Simulation summary

Q: What does ωB97M-V/SMD//B3LYP-D4 with no outer waters give for aqueous [ZrCl3(OH)2(H2O)]⁻ (octahedral, singlet)?
A: The lowest Wiberg bond order from Zr to Cl is 0.59, the highest Wiberg bond order from Zr to Cl is 0.64, the lowest Wiberg bond order from Zr to hydroxide is 0.89, the highest Wiberg bond order from Zr to hydroxide is 0.97 and the Wiberg bond order from Zr to water is 0.27.